- cubic La₆In₂CO (space group Fm3̄m, #225), P-on-C substitution (P_C), 1 in 4: HSEsol DOS within ~0.4 eV of EF 0.396 states/eV per atom
- Be12Nb (space group I4/mmm): SCAN DOS within ~0.4 eV of EF 0.189 states/eV per atom
- VCrPt6 (space group P4/mmm): WC DOS within ~0.4 eV of EF 0.969 states/eV per atom, spin polarization P close to the Fermi level 54.08 %, maximum spin magnetic moment on a single atom 2.943 μB
- orthorhombic V₃Cu₂ (space group Fmmm, #69): r²SCAN DOS within ~0.4 eV of EF 0.725 states/eV per atom